Calculated properties

RbAg2VSe3S (space group P1) was studied in r2SCAN, where its net moment equals 0.00 μB per atom. rock-salt GeS (space group Fm-3m) was studied in r2SCAN, where its net moment equals 0.00 μB per atom. Within HSE06, MgBeS2 (space group I-42d) is found to have a net moment of 0.00 μB per atom. Within r2SCAN, CsThCo4Ge2P2 (space group P4/mmm) (remark: the magnetic order is undecided) is found to have a net moment of 0.47 μB per atom. Within r2SCAN, Gd3O(CO3)3(OH) (space group C2) (remark: the magnetic order is undecided) is found to have a net moment of 0.00 μB per atom. ZnGeP2 (space group R3m) was studied in r²SCAN+rVV10, where its net moment equals 0.00 μB per atom. Pb5O6 (space group R3c) was studied in r2SCAN, where its net moment equals 0.00 μB per atom. Within r2SCAN, Mg16Al13 (space group I-43m) is found to have a net moment of 0.00 μB per atom. Within r2SCAN, ZnCO3 (space group P3121) is found to have a net moment of 0.00 μB per atom. ReFeIr2 (space group P4/mmm) was studied in r2SCAN, where its net moment equals 0.00 μB per atom. Ba2In2O5 (space group Ima2) was studied in r²SCAN+U, where its net moment equals 0.00 μB per atom. Within r2SCAN, RbBaZrNbO6 (space group R-3m) is found to have a net moment of 0.00 μB per atom. LiZn2AlS4 (space group Pc) was studied in r²SCAN+rVV10, where its net moment equals 0.00 μB per atom. CuPdO3 (space group Cmmm) was studied in r²SCANh, where its net moment equals 0.00 μB per atom. TaNTe (space group P4/nmm) was studied in r2SCAN, where its net moment equals 0.00 μB per atom. Tc2Ga3Si (space group P4mm) was studied in r2SCAN (remark: the magnetic order is undecided), where its net moment equals 0.10 μB per atom. Within HSEsol, rocksaline MgMoN2 is found to have a net moment of 0.00 μB per atom. CsAsO3 (space group P21/c) was studied in r²SCAN+rVV10, where its net moment equals 0.00 μB per atom. Within r2SCAN, NaY3C2 (space group P63/mmc) is found to have a net moment of 0.00 μB per atom. Within r2SCAN, LaSi (space group Cmcm) is found to have a net moment of 0.00 μB per atom. Within r²SCAN+rVV10, InGaSb2 (space group I-42d) is found to have a net moment of 0.00 μB per atom. Within LDA, Mg2Ta2C3 (space group R-3m) is found to have a net moment of 0.00 μB per atom. NiGa (space group Cmcm) was studied in r2SCAN, where its net moment equals 0.00 μB per atom. NaTaWO6 (space group C2/c) was studied in HSE06, where its net moment equals 0.00 μB per atom. Within r²SCAN+rVV10, Zn4Ta2O9 (space group P-3c1) is found to have a net moment of 0.00 μB per atom. RuTeSe (space group Pmn21) was studied in r2SCAN, where its net moment equals 0.00 μB per atom. Ni8Zn6Te (space group P4/mmm) was studied in r2SCAN, where its net moment equals 0.00 μB per atom. Within r2SCAN, Na2ZnSbI (space group P4/nmm) is found to have a net moment of 0.00 μB per atom. Within r2SCAN, MnCo3Al4 (space group R-3m) (remark: the magnetic order is undecided) is found to have a net moment of 0.00 μB per atom. Within PBEsol, CsSc2ZrTe2 (space group P4/mmm) is found to have a net moment of 0.00 μB per atom. Within r²SCAN+rVV10, Th4Ge3Bi (space group Pmmm) is found to have a net moment of 0.00 μB per atom. HgF2 (space group P42/mnm) was studied in HSE06, where its net moment equals 0.00 μB per atom.